DFT results

Cd2ZrO4 (P4322); HSE06; E_f -2.12 eV atom⁻¹
orthorhombic Mg2CdTeSe2 (#36); r2SCAN+rVV10; E_f -1.10 eV atom⁻¹
tetragonal copper cadmium germanium selenide; r²SCAN; E_f -0.42 eV atom⁻¹
monoclinic Li2SnO3 (C2/c); HSE06; E_f -1.91 eV atom⁻¹
stannite CuZn2GaSe4; r²SCAN; E_f -0.71 eV atom⁻¹
tetragonal Sc4CoNi2 (#139); revTPSS; E_f -0.33 eV atom⁻¹
hexagonal BaHgSn (#194); PBEsol; E_f -0.64 eV atom⁻¹
monoclinic copper(II) iodate (#4); r2SCAN+U; E_f -0.49 eV atom⁻¹ [observed: Cu(IO3)2 (phase not stated): formation enthalpy -389.5 kJ/mol (298 K)]